* monoclinic Cs<sub>2</sub>SiS<sub>3</sub> [C2/m]: r2SCAN enthalpy of formation -1.34 eV atom⁻¹